r2SCAN gives a neutral Pb vacancy in MgPb2S3 (space group Immm) (30-atom cell, from the pure elements) a formation enthalpy of 2.24 eV.

r²SCAN+D4 gives a neutral strontium vacancy (V_Sr) in Sr2InSbO6 (space group C2/m) (pure-element reservoirs, 30-atom supercell) (remark: doubtful: it includes the strain energy of another functional's geometry) a formation enthalpy of 10.26 eV.

r2SCAN gives neutral calcium on the yttrium site (Ca_Y) in CaYAgS3 (space group P21/m) (pure-element reservoirs, 24-atom supercell) a formation enthalpy of 1.84 eV.

r2SCAN predicts that neutral phosphorus on the tellurium site (P_Te) in UPTe (space group I4/mmm) (pure-element reservoirs, 30-atom supercell) (remark: doubtful: it includes the strain energy of another functional's geometry) has a formation enthalpy of -0.02 eV.